Ga6 N1 P5 [Pmm2, No. 25] | r2SCAN+D3(BJ)-ATM | theoretical energy band gap: 0.5 eV
S2 Se4 Sn3 [Cm, No. 8], +1% isotropic strain within the (001) plane | DD-r2SCANH | theoretical energy band gap: 1.7 eV